DFT results

Task: estimate the HSE06 result for N vacancy in alpha-Si3N4 (P31c) (site 2a at 0 0 0.29).
Answer: ε(2-/3-) − Ev 5.30 eV and Ec − ε(2-/3-) 0.84 eV

Task: estimate the DD-RSH-CAM result for the point defect Al_{Sn} in barium hexafluorostannate (R-3) (remark: further charges may be stable).
Answer: ε(0/1-) − Ev 4.51 eV and Ec − ε(0/1-) 7.28 eV

Q: What does HSE06 give for F on Te's site in rhombohedral Sb2Te3 (R-3m) (site 3a at 0 0 0)?
A: The ε(1+/1-) − Ev is 0.27 eV and the Ec − ε(1+/1-) is 0.17 eV.

Task: estimate the r2SCAN with HSE06 band edges result for interstitial H in BaNb2O6 (Pbam).
Answer: ε(1+/1-) − Ev 3.73 eV and Ec − ε(1+/1-) 0.35 eV

Q: What does r2SCAN+rVV10 with HSE06 band edges give for the point defect F_{Se} in Ba1 Sb2 Se4 (P2_1/c) (site 4e at 0.23 0.16 0.57)?
A: The ε(1+/1-) − Ev is 0.85 eV and the Ec − ε(1+/1-) is 0.80 eV.

Q: What does DD-RSH-CAM give for Li on Hf's site in HfO2 (Pca21) (remark: further charges may be stable)?
A: The ε(2+/1+) − Ev is 1.27 eV, the Ec − ε(2+/1+) is 5.92 eV, the ε(1+/0) − Ev is 1.55 eV, the Ec − ε(1+/0) is 5.64 eV, the ε(0/1-) − Ev is 1.84 eV and the Ec − ε(0/1-) is 5.34 eV.

Task: estimate the HSE06 result for the point defect Sb_{Se} in 2H ε-gallium selenide (site 2i at 2/3 1/3 0.15).
Answer: ε(0/1-) − Ev 0.27 eV and Ec − ε(0/1-) 1.58 eV

Task: estimate the HSE06 result for the point defect F_{O} in strontium pyrovanadate (C2/m) (site 4i at 0.37 0 0.71).
Answer: ε(1+/0) − Ev 2.79 eV and Ec − ε(1+/0) 2.11 eV

Task: estimate the HSE06 result for the point defect C_{O} in rhombohedral tricalcium silicate (site 9b at 0.12 0.88 0.46) (remark: The perfect crystal gains by a distortion that a defect or a carrier set off in another calculation, so it is probably unstable at 0 K, and these numbers are for the undistorted form).
Answer: ε(1-/2-) − Ev 3.79 eV and Ec − ε(1-/2-) 1.03 eV

Q: What does HSE06 give for the point defect F_{O} in O8 Sn1 Sr1 V2 (C2/c) (site 8f at 0.04 0.28 0.09)?
A: The ε(1+/0) − Ev is 2.94 eV and the Ec − ε(1+/0) is 1.91 eV.

Task: estimate the HSE06 result for the point defect Ta_{Ti} in barium titanate (C222_1) (site 4a at 0.03 0 0) (remark: further charges may be stable).
Answer: ε(1+/0) − Ev 3.45 eV and Ec − ε(1+/0) 0.15 eV

Q: What does HSE06 give for the point defect Va_{V} in monazite-type lanthanum vanadate?
A: The ε(1-/2-) − Ev is 3.04 eV, the Ec − ε(1-/2-) is 2.11 eV, the ε(2-/3-) − Ev is 3.15 eV, the Ec − ε(2-/3-) is 2.00 eV, the ε(3-/5-) − Ev is 3.56 eV and the Ec − ε(3-/5-) is 1.59 eV.